With G0W0@r²SCAN, with the vacuum from r²SCAN, we obtain for a BaSn$_2$O$_5$(100) slab in C2/c, monoclinic an ionisation energy by G0W0 of 5.23 eV and an electron affinity by G0W0 of 1.51 eV.
Calculations on the (100) surface of CaSi2O5 in P21/c (atoms: as cut) with band alignment in G0W0 (on r²SCAN's bands) yield an ionisation energy by G0W0 of 4.46 eV and an electron affinity by G0W0 of -3.88 eV.
With band alignment in G0W0 (on r²SCAN's bands), we obtain for an ordered CsMg$_{0.7}$Zn$_{0.3}$As(210) slab in Pmm2, orthorhombic an ionisation energy by G0W0 of 4.03 eV and an electron affinity by G0W0 at the most stable face of 2.45 eV.
With band alignment in G0W0 (on r²SCAN's bands), we obtain for a SnTeO$_4$F$_2$(010) slab in P2/c, monoclinic an ionisation energy by G0W0 of 11.20 eV and an electron affinity by G0W0 at the most stable face of 7.14 eV.
With G0W0@r²SCAN, with the vacuum from r²SCAN, we obtain for a Tm$_6$YP$_3$S$_6$(2-1-12) slab in P-31m, trigonal (against: TiO2) (remark: 4f levels left out) an ionisation energy by G0W0 of 5.47 eV and an electron affinity by G0W0 of 3.99 eV.
Calculations on a Tl$_2$LaP$_2$S$_7$(20-1) slab in C2/m, monoclinic with band alignment in G0W0 (on r²SCAN's bands) yield an ionisation energy by G0W0 of 6.57 eV and an electron affinity by G0W0 of 2.84 eV.
Calculations on a NaInGe$_2$N$_4$(010) slab in Pc, monoclinic (against: water) with G0W0@r²SCAN, with the vacuum from r²SCAN yield an ionisation energy by G0W0 of 6.20 eV and an electron affinity by G0W0 of 3.37 eV.
With band alignment in G0W0 (on r²SCAN's bands), we obtain for a HgF$_2$·H$_2$O(101) slab in Pnma, orthorhombic an ionisation energy by G0W0 of 10.33 eV and an electron affinity by G0W0 at the most stable face of 5.69 eV.
Calculations on a Hg$_2$(HF)(OH)$_2$F$_2$(001) slab in P2$_1$, monoclinic with band alignment in G0W0 (on r²SCAN's bands) yield an ionisation energy by G0W0 of 9.83 eV and an electron affinity by G0W0 of 5.88 eV.
Calculations on a Li$_3$SbAs$_2$O$_9$(0001) slab in P-3, trigonal with band alignment in G0W0 (on r²SCAN's bands) yield an ionisation energy by G0W0 of 8.42 eV and an electron affinity by G0W0 at the most stable face of 2.24 eV.
With band alignment in G0W0 (on r²SCAN's bands), we obtain for a NaAlTeS(001) slab in C2/c, monoclinic (against: water) an ionisation energy by G0W0 of 6.72 eV, an electron affinity by G0W0 of 2.86 eV, a margin for making hydrogen at pH 7 by G0W0 of 1.16 eV, a margin for making oxygen at pH 7 by G0W0 of 1.47 eV and a limiting margin for splitting neutral water by G0W0 at the most stable face of 1.16 eV.
With band alignment in G0W0 (on r²SCAN's bands), we obtain for an ordered MgSn$_{0.5}$Si$_{0.5}$P$_2$(110) slab in I-4, tetragonal an ionisation energy by G0W0 of 6.41 eV and an electron affinity by G0W0 at the most stable face of 3.86 eV.